1. SnGe12Si3 (P3m1), As substituting for Si (site 2 of 3), 1 in 9: r2SCAN unit-cell parameter a 4.023 Å, lattice parameter c 26.32 Å, mean dopant–neighbour distance over the 4 closest atoms 2.531 Å, volume change per atom 0.540 %
2. WTi2Si2C5 (R3m), Ge substituting for C (site 3 of 5), 1 in 20: r2SCAN unit-cell parameter a 3.197 Å, lattice parameter c 41.61 Å, mean dopant–neighbour distance over the 4 closest atoms 2.336 Å, volume change per atom 2.803 %
3. monoclinic Ca3La3Pd4 (#5): r2SCAN unit-cell parameter a 11.21 Å, lattice constant b 11.48 Å, lattice parameter c 4.165 Å
4. cubic Pd3In (#221), vanadium-on-indium substitution, 1 in 8: PBEsol unit-cell parameter a 3.951 Å, mean dopant–neighbour distance over the 12 closest atoms 2.724 Å, volume change per atom -1.391 %
5. monoclinic Cd2Hg2S3Se (#6), phosphorus-on-sulfur substitution (site 1 of 3), 1 in 12: r2SCAN unit-cell parameter a 5.966 Å, lattice constant b 4.215 Å, lattice parameter c 8.426 Å, mean dopant–neighbour distance over the 4 closest atoms 2.481 Å, volume change per atom -0.157 %
6. tetragonal YCu4Al2 (#139), gold-on-copper substitution, 1 in 16: r2SCAN unit-cell parameter a 6.390 Å, lattice parameter c 5.124 Å, mean dopant–neighbour distance over the 11 closest atoms 2.786 Å, volume change per atom 1.512 %
7. trigonal Nb3WCN3 (#156), boron-on-nitrogen substitution (site 1 of 3), 1 in 12: r2SCAN unit-cell parameter a 2.955 Å, lattice parameter c 11.50 Å, mean dopant–neighbour distance over the 6 closest atoms 2.242 Å, volume change per atom 0.893 %
8. Mg6Pd5Sn (C2/m): r2SCAN unit-cell parameter a 8.054 Å, lattice constant b 13.40 Å, lattice parameter c 4.464 Å
9. hexagonal TiMoS4 (#187), antimony-on-titanium substitution, 1 in 4: rev-vdW-DF2 unit-cell parameter a 3.277 Å, lattice parameter c 12.16 Å, mean dopant–neighbour distance over the 6 closest atoms 2.576 Å, volume change per atom 2.634 %
10. cubic Cs2LiTlCl6 (#225), sodium-on-lithium substitution, 1 in 4: r2SCAN unit-cell parameter a 10.49 Å, mean dopant–neighbour distance over the 6 closest atoms 2.684 Å, volume change per atom 1.939 %
11. tetragonal Fe3Co4Al (#123), manganese-on-cobalt substitution, 1 in 16: PBEsol unit-cell parameter a 3.969 Å, lattice parameter c 5.624 Å, mean dopant–neighbour distance over the 14 closest atoms 2.595 Å, volume change per atom -0.016 %
12. Nb2GeO6 (Cc): HSE06 unit-cell parameter a 16.84 Å, lattice constant b 4.864 Å, lattice parameter c 5.575 Å
13. rhombohedral Ba3Cr2O8 (#166), calcium-on-barium substitution (10-fold site), 1 in 6: PBEsol unit-cell parameter a 5.644 Å, lattice parameter c 20.88 Å, mean dopant–neighbour distance over the 10 closest atoms 2.763 Å, volume change per atom -3.045 %
14. Cs5CuAs2 (R-3m), K substituting for Cs (14-fold site), 1 in 20: HSE06 unit-cell parameter a 6.247 Å, lattice parameter c 28.09 Å, mean dopant–neighbour distance over the 14 closest atoms 4.032 Å, volume change per atom -0.606 %
15. fluorite-type AuAl2, vanadium-on-gold substitution, 1 in 8: r2SCAN unit-cell parameter a 6.023 Å, mean dopant–neighbour distance over the 8 closest atoms 2.552 Å, volume change per atom 0.781 %
16. monoclinic In6P5As (#6): r2SCAN unit-cell parameter a 7.272 Å, lattice constant b 4.202 Å, lattice parameter c 10.29 Å
17. orthorhombic ZnSiO3 (#30), gallium-on-zinc substitution, 1 in 8: PBEsol unit-cell parameter a 4.997 Å, lattice constant b 7.221 Å, lattice parameter c 4.872 Å, mean dopant–neighbour distance over the 6 closest atoms 2.161 Å, volume change per atom 1.261 %
18. tetragonal RbF2 (#139): r2SCAN unit-cell parameter a 3.893 Å, lattice parameter c 7.402 Å
19. tetragonal Zr2FePtSb2 (#122): HSE06 unit-cell parameter a 6.216 Å, lattice parameter c 12.31 Å, ρ 9.452 g/cm³, average nearest-neighbor distance 2.648 Å, mean bond length at the Sb site for 10-fold coordination 2.933 Å
20. tetragonal InAl3P2As2 (#115): r2SCAN unit-cell parameter a 4.013 Å, lattice parameter c 11.38 Å
21. tetragonal GeSi4 (#119), arsenic-on-silicon substitution (site 4 of 5), 12.5% As: r2SCAN unit-cell parameter a 3.910 Å, lattice parameter c 27.35 Å, mean dopant–neighbour distance over the 4 closest atoms 2.439 Å, volume change per atom 1.443 %
22. monoclinic Mg2Ga10B3N3P12 (#8), far pair: r2SCAN unit-cell parameter a 6.171 Å, lattice constant b 10.75 Å, lattice parameter c 15.35 Å, minimum Mg–Mg separation 6.003 Å
23. CdGeTeO6 (P312): HSE06 unit-cell parameter a 5.038 Å, lattice parameter c 4.910 Å
24. hexagonal V4AuCuC2 (#187): r2SCAN unit-cell parameter a 2.902 Å, lattice parameter c 13.00 Å, ρ 8.555 g/cm³, average nearest-neighbor distance 2.182 Å, minimum nearest-neighbour distance 1.997 Å